DFT results

amorphous In-Ga-Zn oxide (In:Ga:Zn = 1:1:2), Ga atom (bonded to 4 O; 3.74 Å from the defect) (the lower in coupling of 2 such) at an O vacancy holding one H (charge +1; as H on metal; the missing O was bonded to 1 In and 2 Zn; nearest metals Zn at 1.8 Å, Zn at 1.9 Å, In at 2.8 Å, Zn at 2.8 Å and Zn at 3.3 Å)
functional: r²SCAN
remark: such values missed their lab check; a learned potential made the glass
NQCC C_Q for Ga-71: -13.8 MHz
ηQ: 0.60

amorphous In-Ga oxide (In:Ga = 3:1), Ga atom (bonded to 4 O; 3.78 Å from the defect) at interstitial H (charge -1; as a hydroxyl; nearest metals In at 2.6 Å, In at 2.6 Å, In at 2.6 Å, In at 2.8 Å and In at 3.1 Å)
functional: r²SCAN
remark: such values missed their lab check; a learned potential made the glass; it may ionize in a larger cell; metals trap two of the electrons, and in HSE06 such forms are almost never as stable as charge +1; includes a lasting rearrangement of the glass
NQCC C_Q for Ga-71: -20.1 MHz
ηQ: 0.47

a-InGaZnO (In:Ga:Zn = 5:1:6), Ga atom (bonded to 4 O; 3.94 Å from the defect) at an O vacancy (charge +2; the missing O was bonded to 2 In and 1 Ga; nearest metals In at 2.2 Å, Ga at 2.5 Å, Zn at 3.2 Å, Zn at 3.3 Å and In at 3.3 Å)
functional: HSE06 on r2SCAN geometries
remark: such values missed their lab check; a learned potential made the glass; includes a lasting rearrangement of the glass
NQCC C_Q for Ga-71: 12.4 MHz

amorphous InGaZnO4 of low density (5.53 g/cm³), Ga atom (bonded to 4 O; 3.87 Å from the defect) at an O vacancy (charge +2; the missing O was bonded to 1 In and 2 Ga; nearest metals In at 2.3 Å, Ga at 2.5 Å, Zn at 2.9 Å, Ga at 3.1 Å and Ga at 3.5 Å)
functional: HSE06 on r2SCAN geometries
remark: such values missed their lab check; a learned potential made the glass
NQCC C_Q for Ga-71: 12.2 MHz

a-InGaZnO (In:Ga:Zn = 4:2:3), Ga atom (bonded to 4 O; 2.70 Å from the defect) at an O vacancy (charge +2; the missing O was bonded to 2 In, 1 Ga and 1 Zn; nearest metals Zn at 2.0 Å, In at 2.3 Å, In at 2.4 Å, Ga at 2.5 Å and Ga at 2.7 Å)
functional: r²SCAN
remark: such values missed their lab check; a learned potential made the glass; the sign means little, as η is near 1
NQCC C_Q for Ga-71: -10.7 MHz
ηQ: 0.94

amorphous In-Ga-Zn oxide (In:Ga:Zn = 2:1:2), Ga atom (neighbours O at 1.82, 1.87, 1.91 and 1.96 Å; nearest metal Zn at 2.85 Å; 2.78 Å from the defect) at an O vacancy (charge +2; the missing O was bonded to 1 In and 2 Ga; nearest metals Ga at 2.6 Å, In at 2.7 Å, Ga at 2.8 Å, Zn at 3.3 Å and Ga at 3.3 Å)
functional: r²SCAN
remark: such values missed their lab check; a learned potential made the glass
NQCC C_Q for Ga-71: 34.9 MHz
ηQ: 0.60

amorphous Ga2O3, Ga atom (bonded to 4 O at 1.80 to 1.85 Å) (the higher in coupling of 2 such), defect-free, quenched sample 4
functional: r²SCAN
remark: such values missed their lab check; a learned potential made the glass
NQCC C_Q for Ga-71: 9.8 MHz
ηQ: 0.57

a-InGaZnO (In:Ga:Zn = 1:3:6), Ga atom (bonded to 4 O at 1.78 to 1.91 Å), quenched structure 2, no defects
functional: HSE06 on r2SCAN geometries
remark: such values missed their lab check; a learned potential made the glass
NQCC C_Q for Ga-71: 18.8 MHz

gallium zinc oxide (amorphous, 5 Ga per 1 Zn), Ga atom (bonded to 5 O; 3.40 Å from the defect) at interstitial H (charge -1; as H on metal; nearest metals Ga at 1.7 Å, Ga at 2.0 Å, Ga at 2.2 Å, Ga at 2.7 Å and Ga at 2.9 Å)
functional: LAK on r2SCAN geometries
remark: such values missed their lab check; a learned potential made the glass; usually not the lowest form at this charge
NQCC C_Q for Ga-71: 15.4 MHz

a-InGaZnO (In:Ga:Zn = 1:4:1), Ga atom (bonded to 5 O; 3.69 Å from the defect) at interstitial H (charge +1; as a hydroxyl; nearest metals Ga at 2.4 Å, Ga at 2.6 Å, In at 2.6 Å, Ga at 2.8 Å and Ga at 2.9 Å)
functional: LAK on r2SCAN geometries
remark: such values missed their lab check; a learned potential made the glass; includes a lasting rearrangement of the glass
NQCC C_Q for Ga-71: -21.0 MHz

a-InGaZnO (In:Ga:Zn = 1:2:1), Ga atom (bonded to 4 O; 2.79 Å from the defect) at interstitial H (charge -1; as a hydroxyl; nearest metals Ga at 2.4 Å, In at 2.5 Å, Ga at 2.8 Å, Ga at 2.9 Å and In at 3.0 Å)
functional: HSE06 on r2SCAN geometries
remark: such values missed their lab check; a learned potential made the glass; it may ionize in a larger cell; metals trap two of the electrons, and in HSE06 such forms are almost never as stable as charge +1; includes a lasting rearrangement of the glass; the sign means little, as η is near 1
NQCC C_Q for Ga-71: 9.5 MHz

a-InGaZnO (In:Ga:Zn = 1:3:2), Ga atom (bonded to 4 O; 3.20 Å from the defect) at an O vacancy holding one H (charge -1; as H on metal; the missing O was bonded to 1 Ga and 3 Zn; nearest metals Ga at 1.6 Å, Zn at 1.6 Å, Ga at 2.0 Å, Ga at 3.2 Å and Ga at 3.3 Å)
functional: r²SCAN
remark: such values missed their lab check; a learned potential made the glass; it may ionize in a larger cell; metals trap two of the electrons, and in HSE06 such forms are almost never as stable as charge +1
NQCC C_Q for Ga-71: 13.0 MHz
ηQ: 0.30

a-InGaZnO (In:Ga:Zn = 4:1:1), Ga atom (bonded to 5 O; 3.08 Å from the defect) at interstitial H (charge +1; as a hydroxyl; nearest metals Ga at 2.4 Å, In at 2.7 Å, In at 2.7 Å, Ga at 2.9 Å and Ga at 3.1 Å)
functional: HSE06 on r2SCAN geometries
remark: such values missed their lab check; a learned potential made the glass
NQCC C_Q for Ga-71: 6.6 MHz

amorphous In-Ga oxide (In:Ga = 1:2), Ga atom (bonded to 4 O; 3.77 Å from the defect) at interstitial H (charge +1; as a hydroxyl; nearest metals Ga at 2.5 Å, Ga at 2.5 Å, Ga at 2.7 Å, Ga at 3.3 Å and Ga at 3.5 Å)
functional: r²SCAN
remark: such values missed their lab check; a learned potential made the glass
NQCC C_Q for Ga-71: -12.0 MHz
ηQ: 0.52

indium gallium oxide (amorphous, 1 In per 5 Ga), Ga atom (bonded to 6 O at 1.85 to 2.31 Å), quenched structure 2, no defects
functional: r2SCAN with semicore states
remark: such values missed their lab check; a learned potential made the glass
NQCC C_Q for Ga-71: 28.3 MHz

gallium zinc oxide (amorphous, 2 Ga per 1 Zn), Ga atom (neighbours O at 1.87, 1.87, 1.98 and 2.12 Å; H at 1.73 Å; nearest metal Zn at 3.02 Å; 1.63 Å from the defect) at an O vacancy holding two H (charge +2; as one H on metal and a hydroxyl; the missing O was bonded to 3 Ga; nearest metals Ga at 1.6 Å, Ga at 2.0 Å, Ga at 2.3 Å, Zn at 3.1 Å and Ga at 3.2 Å)
functional: r²SCAN
remark: such values missed their lab check; a learned potential made the glass
NQCC C_Q for Ga-71: 12.4 MHz
ηQ: 0.65